First-principles data

Task: estimate the r2SCAN result for KLiBe$_{2}$H$_{6}$ (potassium lithium beryllium hydride) in I4/mmm.
Answer: energy of formation -0.26 eV per atom

Q: What does r2SCAN give for Li$_{2}$SiAs$_{2}$ in I-42d?
A: The energy of formation is -0.54 eV per atom.

Task: estimate the PBE result for RbCdAuS2 in Pcca.
Answer: energy of formation -0.72 eV per atom

Q: What does r2SCAN+rVV10 give for CsCuFeF$_{6}$ (cesium copper iron fluoride) in P2$_{1}$?
A: The energy of formation is -2.54 eV per atom.

Task: estimate the PBE result for La$_{2}$Pt$_{9}$B$_{6}$ (lanthanum platinum boride) in P6/mmm.
Answer: energy of formation -0.45 eV per atom

Q: What does r2SCAN+rVV10 give for ordered Sn$_{0.25}$Si$_{0.75}$S$_{2}$ in I-4?
A: The energy of formation is -0.66 eV per atom.

Task: estimate the r2SCAN+U result for Rb2NiF6 in Fm-3m.
Answer: energy of formation -2.42 eV per atom

As measured, TiO2 (phase not stated) has a formation enthalpy of -944.7 kJ/mol (298 K).
Q: What does r2SCAN give for titanium dioxide (TiO$_{2}$) in Imma?
A: The energy of formation is -3.26 eV per atom.

Q: What does r2SCAN+rVV10 give for Ag$_{2}$CuSbS$_{3}$ in Cc?
A: The energy of formation is -0.21 eV per atom.

Measurements on Cs2SiF6 (Fm-3m) find a formation enthalpy of -2801 kJ/mol (298 K).
Task: estimate the r2SCAN0 result for cesium hexafluorosilicate (Cs$_{2}$SiF$_{6}$) in P-3m1.
Answer: energy of formation -3.50 eV per atom

Q: What does r2SCAN+rVV10 give for Pb$_{2}$(OH)Cl$_{3}$·4H$_{2}$O in P1 (non-spin-polarized)?
A: The energy of formation is -1.16 eV per atom.

Experimentally, Ca3Al2O6 (Pa-3) has a formation enthalpy of -857.5 kcal/mol (298 K).
Q: What does r2SCAN give for tricalcium aluminate (Ca$_{3}$Al$_{2}$O$_{6}$) in I4/mmm?
A: The energy of formation is -3.25 eV per atom.